Calculated properties

Q: What does HSE give for a (001) slab of Cs₃InP₂ (P1̄, triclinic) (top layer Cs, then Cs and Cs, from the bulk band edges)?
A: The IP is 2.03 eV.

Task: estimate the PBE0 result for a pair made of nitrogen replacing oxygen and tantalum replacing zirconium (N_{O}–Ta_{Zr}) in m-zirconium oxide.
Answer: binding energy (energy released on pairing) for (N_{O}–Ta_{Zr})⁵⁺ formed from N_{O}⁴⁺ + Ta_{Zr}¹⁺ -0.73 eV, binding energy (energy released on pairing) for (N_{O}–Ta_{Zr})³⁺ formed from N_{O}²⁺ + Ta_{Zr}¹⁺ -0.22 eV, binding energy (energy released on pairing) for (N_{O}–Ta_{Zr})⁰ formed from N_{O}¹⁻ + Ta_{Zr}¹⁺ 0.50 eV and binding energy (energy released on pairing) for (N_{O}–Ta_{Zr})¹⁻ formed from N_{O}¹⁻ + Ta_{Zr}⁰ 0.14 eV

Q: What does r²SCAN give for the (001) surface of NpPt (Cmcm) (ending in NpPt over NpPt)?
A: The surface energy γ is 1.31 J/m2.

Task: estimate the HSE result for a pair made of yttrium replacing calcium and a hydrogen interstitial defect (Y_{Ca}–Hᵢ) in cubic calcium difluoride (remark: Y_Ca–H_i(+2) is lower with its parts further apart).
Answer: E(0/2+) - E_VBM 5.39 eV and E_CBM - E(0/2+) 4.06 eV

Q: What does r2SCAN with HSE06 band edges give for selenium replacing antimony (Se_{Sb}) in IrSb₂ (P2₁/c, monoclinic) (4e (0.16, 0.64, 0.32)) (remark: further charges may be stable)?
A: The E(1-/1+) - E_VBM is 0.59 eV and the E_CBM - E(1-/1+) is 0.17 eV.

Q: What does r²SCAN give for the (103) surface of Mn2CoAl3 (P4/mmm) (ending in MnAl over CoAl)?
A: The vertical relaxation of surface manganese (negative towards the centre of the slab) is -0.01 Å and the vertical relaxation of surface aluminum (negative towards the centre of the slab) is 0.14 Å.

Task: estimate the r²SCAN result for a (001) slab of Zn₃MoN₄ (Pmn2₁, orthorhombic) (top layer N, then Zn₃Mo, from the bulk band edges).
Answer: CBM depth below vacuum 4.84 eV

Q: What does r²SCAN give for the (310) surface of Mg2VRh5B2 (P4/mbm) (ending in Mg over V2Rh2B2)?
A: The E_vac − EF is 3.97 eV.

Q: What does r2SCAN+rVV10 with HSE06 band edges give for In₃AlSb₄ (I4̄2m, tetragonal)?
A: The n-type Fermi-level limit below the conduction band edge is -0.43 eV.

Task: estimate the r²SCAN result for a (103) slab of tetragonal Ba₂YCu₃O₆ (top layer O, then O and O).
Answer: E_vac − EF 4.26 eV

Task: estimate the r²SCAN result for a statistically disordered mixed crystal of V₃Ge₀.₅As₀.₅ (Pm3̄n, cubic).
Answer: average volume per atom 13.2 Å3/atom

Task: estimate the r²SCAN result for a (010) slab of titanium niobate (Cm, monoclinic) (top layer TiNb₂O₇, then TiNb₂O₇, from the bulk band edges).
Answer: IP 6.96 eV